Crystal; Symmetry; Theory; Result
RuCoVMg; #216; r2SCAN; "reflectance at a wavelength of 450 nm 64 %; reflectance at a wavelength of 550 nm 64 %; reflectance at a wavelength of 633 nm 65 %; reflectance at a wavelength of 650 nm 65 %"
PtBiTeO6; #163; r2SCAN; "Bi 6s PDOS at EF (states/eV/Bi atom) 0.010; Bi 6p PDOS at EF (states/eV/Bi atom) 0.26; Pt 5d PDOS at EF (states/eV/Pt atom) 0.46; Te 5s PDOS at EF (states/eV/Te atom) 0.19; Te 5p PDOS at EF (states/eV/Te atom) 0.038; O 2p PDOS at EF (states/eV/O atom) 0.10"
Cd2MgS3; #36; r2SCAN; "average Mg Bader charge 1.68 e; average Cd Bader charge 0.95 e; average S Bader charge -1.19 e"
Ti3MoGa; Cmcm; r2SCAN; "Ga 4p electron count per atom (filled states) 2.7; centroid of the occupied Ga 4p PDOS (EF = 0) -2.71 eV"
MoRh2Zn2; Cmmm; r2SCAN; "EFG tensor eigenvalue Vzz for Zn -1.62 ×10²¹ V/m²; EFG asymmetry parameter η at the Zn site 0.14; modulus of the zinc nuclear quadrupole coupling e²Qq/h 4.77 MHz; maximum zinc nuclear quadrupole resonance (NQR) frequency 1.43 MHz"
YTaC2; R-3m; r2SCAN; "modulus of rigidity 165 GPa; Young's modulus of elasticity 397 GPa; Poisson's ratio 0.20; volumetric mass density 9.27 g/cm^3; hydrostatic bulk modulus 221 GPa; universal anisotropy index A^U 0.06"
Nb3IrPt2; P4/mmm; r2SCAN; "reflectance at a wavelength of 450 nm 56 %; reflectance at a wavelength of 550 nm 60 %; reflectance at a wavelength of 633 nm 61 %; reflectance at a wavelength of 650 nm 61 %"
ZrBaSi2O7; #5; r2SCAN; "effective mass mn* for electrons 16° away from [101] 2.0 m_e; effective mass mn* for electrons 8° away from [10−1] 3.9 m_e; electron effective mass along b 5.4 m_e"
PtCuLa2O6; #14; r2SCAN; atomic volume 12.6 A^3/atom
Sc8Se; #189; r2SCAN; "colour parameter L* 79; a* coordinate in CIELAB color space -4; b* value 6; chroma C* 8"
Rh2Mg2La; #127; r2SCAN; "interband imaginary permittivity ε″ at 3 eV 17; interband imaginary permittivity ε″ at 5 eV 6.7"
Zn2Ru12P7; #174; r2SCAN; "Ru 4d PDOS at EF (states/eV/Ru atom) 0.52; Zn 3d PDOS at EF (states/eV/Zn atom) 0.004; P 3p PDOS at EF (states/eV/P atom) 0.061"